Calculated properties

We ran RPBE on Sn diffusion along the Σ5 (310)[001] symmetric tilt grain boundary in fcc Rh (remark: the same calculation in r2SCAN missed its lab check; may depend on the cell's width) and found that its activation energy including any defect formation (along [1-30]) is 1.75 eV, its activation energy in the easiest direction minus the bulk's is -1.41 eV and its activation energy in the easiest direction minus the bulk's, plus the segregation energy is -1.94 eV.
When diffusion of Zn along the (10-11)[1-210] symmetric tilt GB in hcp Ru is calculated with DFT (r2SCAN) (remark: this method missed its lab check), the activation energy including any defect formation (along [1-210]) is 3.80 eV, the activation energy including any defect formation (along [10-1-2]) is 4.47 eV, the activation energy in the easiest direction minus the bulk's is -0.91 eV and the activation energy in the easiest direction minus the bulk's, plus the segregation energy is -1.46 eV.